Simulation summary

- MgZnO2 in Pmn21, at 5 GPa: DFT-LDA mean atomic volume 11.0 Å3/atom
- simple cubic arsenic: DFT (PBE) bulk modulus 78 GPa [measured: As (R-3m): bulk modulus 63.1 GPa (298 K)]
- Ag2V3S6Te in P-62m, -2.4% uniaxial strain along [1-100]: DFT (PBEsol) density of states within about 0.4 eV of the Fermi energy 0.419 states/eV per atom, strain energy 4.950 meV/atom, uniaxial stress (tension positive) -4.006 GPa
- Zn4Te3S in Cm, +2% uniaxial strain along [010]: HSE06@PBE computed direct gap E_g,dir 1.436 eV
- Rb2CuNiF6 in Fm-3m: PBE+U a 8.284 Å
- Ti3Mo2N5 in R-3m: DFT (PBE) (remark: doubtful: it includes the strain energy of another functional's geometry) E_f -1.10 eV atom⁻¹
- In5GaSb6 in Cm: PET-MAD-S 1.6 (machine-learned potential) Voigt–Reuss–Hill shear modulus 21.86 GPa, Hill Young's modulus E_H 56.18 GPa
- TiTaO4 in I-4m2, -2% uniaxial strain along [100]: DFT (PBE) mean atomic volume 12.7 Å3/atom
- ZrTi2N3 in P-3m1, P-3m1 order with 17% unlike pairs: PET-OMat-S (machine-learned potential) mean atomic volume 10.5 Å3/atom
- LiScAs2O7 in C2: DFT (PBE) E_f -1.94 eV atom⁻¹
- YLuAl2O6 in R3: MACE-MPA-0 (machine-learned potential) mean atomic volume 10.3 Å3/atom
- Pb2AlTaO6 in P4/mmm: rev-vdW-DF2 mean atomic volume 12.4 Å3/atom